When ordered Hf0.5Zr0.5F4 (space group P2, no. 3) is calculated with PBE+D3(BJ), the E_f is -3.67 eV/atom.